Calculated properties

Within r2SCAN, the recoil ejection of SiH from the surface of H/Si(111) with one H atop every surface Si atom (kick 25° from the outward normal at a random open azimuth to the group SiH as a whole, which has 3 Si-Si bonds to the surface and whose Si lies 1.50 Å below the highest atom, 1.15 nm² cell at 0 K) (remark: Bader's method divides the host's own bonds unreliably) is found to have a Bader partial charge on the recoil silicon atom before it is kicked of 0.66 e and an average QTAIM charge of the Si atoms directly bonded to it before the impulse of -0.03 e.
Within r2SCAN, the recoil ejection of SiF3 from the surface of Si0.5Ge0.5(100)-(2×1), with one H on each dimer atom, then modified (added HF: 3.3 per nm²) (kick along the outward normal to the group SiF3 as a whole, which has 1 Si-Ge bond to the surface and whose Si lies 1.40 Å below the highest atom, 1.22 nm² cell at 0 K) (remark: Bader's method divides the host's own bonds unreliably) is found to have a Bader partial charge on the recoil silicon atom before it is kicked of 2.45 e and an average QTAIM charge of the Ge atoms directly bonded to it before the impulse of 0.21 e.